Calculated properties

lithium lanthanum sulfide (LiLaS2) in I4_1/amd by PET-OMat-S (machine-learned potential) → formation energy from the elements -1.84 eV per atom
Li2Cd2PBi in R3m by DFT-LDA → formation energy from the elements -0.29 eV per atom
La-Ga-Al compound LaGa3Al in I4mm by OFR2 → formation energy from the elements -0.51 eV per atom
Na2AgTlBr5Cl in P1 by r2SCAN+SOC → formation energy from the elements -1.17 eV per atom
BaGeF4 in P4/mmm by DFT (r2SCAN) → formation energy from the elements -2.97 eV per atom
Hg2MnZnS2Se2 in Cm by optB88-vdW (remark: not the ground state; doubtful: it includes the strain energy of another functional's geometry) → formation energy from the elements -0.38 eV per atom
yttrium hafnium nitride (YHfN) in P-6m2 by hybrid DFT (HSE06) → formation energy from the elements -1.08 eV per atom
CmCo2 in Fd-3m by optB86b-vdW (remark: not the ground state; doubtful: it includes the strain energy of another functional's geometry) → formation energy from the elements 0.86 eV per atom